Ga_int inside the layer in free-standing GaTe monolayer / r2SCAN+rVV10 + SOC (remark: the same atoms are lower as another defect; one charge is never the lowest in HSE06 (negative U); such values missed their lab check) / ε(0/1+) − Ev 1.08 eV / Ec − ε(0/1+) 0.63 eV / Fermi-level position of the +1/0 charge-state transition, with the vacuum level as zero -4.33 eV / ε(1-/0) − Ev 1.09 eV / Ec − ε(1-/0) 0.62 eV / Fermi-level position of the 0/-1 charge-state transition, with the vacuum level as zero -4.32 eV
diamond cubic elemental silicon (space group #227), substitutional Nb, lowest formation energy configuration for each q / HSE06 / ε(1-/0) − Ev 0.64 eV / dε(0/-1)/dP, referenced to the VBM -2 meV/GPa / pressure coefficient of the (0/-1) transition level relative to the conduction band, as depth below the CBM -16 meV/GPa; vs expt.: Si (Fd-3m): defect level below the conduction band = 0.28 eV (for Nb, acceptor, Nb implanted, junction space-charge techniques)
Cu_i in amorphous Si2N2O, averaged over cells with only the lowest-energy site of each counted / r2SCAN (remark: not checked against measurements; a learned potential made the glass; the guest binds to a flaw of the glass in some cells; inside a band) / ε(1+/2+) − Ev -0.64 eV
wurtzite aluminium nitride, Au-on-Al substitution, lowest formation energy configuration for each q / DD-r2SCAN (remark: not checked against measurements) / ε(1-/0) − Ev 2.51 eV / dε(0/-1)/dP, referenced to the VBM 7 meV/GPa / pressure coefficient of the (0/-1) transition level relative to the conduction band, as depth below the CBM 37 meV/GPa
extra ruthenium atom in H-free silicon oxycarbide glass containing 9% C, averaged over cells with only the lowest-energy site of each counted / r2SCAN (remark: not checked against measurements; the glass is a bond-switching model) / ε(1+/2+) − Ev 0.92 eV / ε(0/1+) − Ev 1.72 eV / ε(1-/0) − Ev 3.60 eV
(CN)_Te in free-standing monolayer 2H-MoTe2 / dielectric-dependent range-separated hybrid r2SCAN (remark: the defect holds the carrier little better than the perfect sheet does; such values missed their lab check) / ε(2-/1-) − Ev 2.00 eV / Ec − ε(2-/1-) -0.09 eV / Fermi-level position of the -1/-2 charge-state transition, with the vacuum level as zero -3.40 eV
2H-tungsten(IV) selenide, As-on-Se substitution / HSE06 (remark: may be too deep; not checked against measurements) / ε(1-/0) − Ev 0.15 eV / Ec − ε(1-/0) 1.36 eV
bixbyite In2O3 (space group Ia-3), interstitial Mg / r2SCAN with HSE06 band edges + a hydrogenic model with r2SCAN's band mass (remark: a lower state may be missing; the host's gap may be too narrow) / ε(1+/2+) − Ev 2.50 eV / Ec − ε(1+/2+) 0.10 eV / ε(0/1+) − Ev 2.58 eV / Ec − ε(0/1+) 0.03 eV
alpha-aluminum(III) oxide (space group #167), H–Si complex (H_i–Si_Al), lowest formation energy configuration for each q / HSE06 (remark: not checked against measurements) / ε(1-/0) − Ev 6.48 eV / dε(0/-1)/dP, referenced to the VBM 22 meV/GPa / pressure coefficient of the (0/-1) transition level relative to the conduction band, as depth below the CBM 29 meV/GPa
baddeleyite-type hafnium(IV) oxide, P-on-O substitution, O site type: 3 × Hf at mean 2.08 Å, spin polarization 0 μB at q = +7 and 1 μB at q = +6 / HISS (remark: it has rearranged away from the named sites; one charge is never the lowest (negative U); an unsure charge correction; this method missed its lab check) / ε(6+/7+) − Ev 3.49 eV / Ec − ε(6+/7+) 3.08 eV
InAl7N8 (space group Cm), Er on In's site, an ordered alloy / DD-RSH-CAM (remark: a charge may not be stable; 4f levels left out) / ε(1+/2+) − Ev 0.02 eV / Ec − ε(1+/2+) 5.21 eV
wurtzite CdSe (space group P63mc), interstitial Ni / r2SCAN+rVV10 with HSE06 band edges (remark: a lower state may be missing; spin-orbit coupling matters here, and is left out; less sure for a partly filled d or f shell; a charge may not be stable) / ε(1+/2+) − Ev 0.19 eV / Ec − ε(1+/2+) 1.39 eV